{"formula": "Sc2O3 (amorphous)", "case": "one Kr atom, most stable site in a single supercell, center 1.01 Å from the nearest unperturbed host atom, shortest guest–host distance d(Kr–Sc) = 2.71 Å, static", "xc": "r²SCAN+rVV10", "remark": "a learned potential made the glass; bonds of the glass change", "net atomic charge on Kr (Bader) [e]": -0.01, "largest single-atom displacement of the glass network [Å]": 2.19, "strain energy stored in the glass [eV]": 2.22, "residual deformation energy of the host after guest removal [eV]": 1.19}
{"formula": "amorphous TiSi2O6", "case": "one Kr atom, at one cell's bottleneck, in a ring of 4 Ti, 4 Si and 8 O atoms, centred 1.81 Å from the nearest atom of the undisturbed glass, closest contact Kr to O 2.78 Å, at the transition state", "xc": "r²SCAN+rVV10", "remark": "a learned potential made the glass; bonds of the glass change", "net atomic charge on Kr (Bader) [e]": 0.02, "largest single-atom displacement of the glass network [Å]": 1.12, "strain energy stored in the glass [eV]": 1.40}
{"formula": "amorphous SnO2", "case": "one Kr atom, at one cell's bottleneck, in a ring of 5 Sn and 5 O atoms, centred 1.64 Å from the nearest atom of the undisturbed glass, closest contact Kr to O 2.59 Å, at the transition state", "xc": "r²SCAN+rVV10", "remark": "a learned potential made the glass; bonds of the glass change", "net atomic charge on Kr (Bader) [e]": 0.02, "largest single-atom displacement of the glass network [Å]": 0.97, "strain energy stored in the glass [eV]": 2.10}
{"formula": "InGaZnO4 (amorphous)", "case": "one Kr atom, at one cell's bottleneck, in a ring of 3 In, 3 Zn and 6 O atoms, centred 2.04 Å from the nearest atom of the undisturbed glass, closest contact Kr to O 2.64 Å, at the transition state", "xc": "r²SCAN+rVV10", "remark": "a learned potential made the glass; bonds of the glass change; a lower path may be missing", "net atomic charge on Kr (Bader) [e]": 0.04, "largest single-atom displacement of the glass network [Å]": 1.82, "strain energy stored in the glass [eV]": 3.79, "residual deformation energy of the host after guest removal [eV]": 0.52}
{"formula": "amorphous MgSiO3", "case": "one Kr atom, at one cell's lowest site, centred 2.33 Å from the nearest atom of the undisturbed glass, closest contact Kr to O 2.74 Å, at rest", "xc": "r²SCAN+rVV10", "remark": "a learned potential made the glass; bonds of the glass change", "net atomic charge on Kr (Bader) [e]": 0.00, "largest single-atom displacement of the glass network [Å]": 1.40, "strain energy stored in the glass [eV]": 0.38, "residual deformation energy of the host after guest removal [eV]": 0.10}